Computed values

Mg1 Pt1 Ti1 [P3̄m1, trigonal]
functional: r2SCAN meta-GGA
E_form: -0.75 eV per atom

Ag3 Cl10 Rb4 [I4/mmm, tetragonal]
functional: r²SCAN+rVV10
E_form: -1.47 eV per atom

Zr2V4Co3C3 [C2/c]
functional: r2SCAN meta-GGA
E_form: -0.50 eV per atom

In1 S3 Y1 [P2₁/m, monoclinic]
functional: r²SCAN+rVV10
E_form: -1.52 eV per atom

Mg6GaSn [P4/mmm]
functional: r2SCAN meta-GGA
E_form: -0.11 eV per atom

Ag3 Br1 Cl3 [P2₁/m, monoclinic]
functional: r²SCAN+rVV10
E_form: -0.58 eV per atom

SrPd2F6 [C2/m]
functional: r²SCAN+rVV10
E_form: -2.25 eV per atom

Au1 Mg4 Sn1 [R3̄m, rhombohedral]
functional: r2SCAN meta-GGA
E_form: -0.33 eV per atom